First-principles data

S2Se2SnZr, sheet, isotropic in-plane strain of +0.5%
functional: WC
computed band gap: 0.00 eV

AgFe2Ga3 (P4/mmm, #123)
functional: HSE06
remark: doubtful: it relaxed to a cell whose proportions differ from the given one's by over 8%
computed band gap: 0.00 eV